Within rigid-ion Morse (force field), Mg4SnSiO8 in F-43m (+3% biaxial strain in the (001) plane) is found to have an energy relative to the unstrained cell of 9.684 meV/atom and a mean in-plane stress, positive in tension of 4.579 GPa.
Within RPBE, Ga2AlP3 in Cmc21 (Cmc21 order with 44% unlike pairs) (remark: doubtful: it includes the strain energy of another functional's geometry) is found to have an energy of formation of -0.47 eV per atom.
A sheet of TlI (+3% biaxial strain in its plane) was studied in DFT (r2SCAN), where its energy relative to the unstrained cell equals 8.783 meV/atom and its mean in-plane stress, positive in tension equals 0.708 N/m.
Within DFT (PBE), Lu2VCrO6 in P4/mmm is found to have a volume of 11.0 Å³ per atom.
Within HSE06@PBE, Li2TaNbO6 in C2 is found to have a calculated band gap of 5.75 eV.
AuNiSn2 in P-6m2 (-1.2% biaxial strain in the (0001) plane) was studied in AM05, where its density of states within about 0.2 eV of the Fermi level equals 0.372 states/eV per atom, its energy relative to the unstrained cell equals 2.449 meV/atom and its mean in-plane stress, positive in tension equals -1.929 GPa.
Within SevenNet-l3i5 (machine-learned potential), Mo6NiTe8 in R-3 is found to have an energy of formation of -0.14 eV per atom.
LuGaAl2O6 in R3 (+2.4% biaxial strain in the (10-10) plane, other dimensions held) was studied in HSE06@PBE, where its calculated smallest direct gap equals 5.113 eV.